Calculated properties

1. Ti2NbZn (P4/mmm): r2SCAN meta-GGA heat of formation -0.11 eV atom⁻¹
2. LiSiBO4 (I-4, no. 82): r2SCAN+rVV10 heat of formation -2.81 eV atom⁻¹
3. VTe (P4/nmm, no. 129): r2SCAN+rVV10 heat of formation -0.33 eV atom⁻¹
4. CoFe2B2 (P4/mbm, no. 127): r2SCAN meta-GGA heat of formation -0.24 eV atom⁻¹
5. Co4ScGe6 (I-42m, no. 121): r2SCAN meta-GGA heat of formation -0.24 eV atom⁻¹
6. CoBaTeO6 (P312, no. 149): HSE06 hybrid DFT heat of formation -1.54 eV atom⁻¹
7. Al5Fe12Dy2 (R3m, no. 160): r2SCAN meta-GGA heat of formation -0.17 eV atom⁻¹
8. Ni3Ir2 (R-3m): r2SCAN meta-GGA heat of formation 0.04 eV atom⁻¹